First-principles data

Calculations on TaRe2B6 [Cmcm] with PBE yield a net spin moment of 0.00 Bohr magnetons per atom.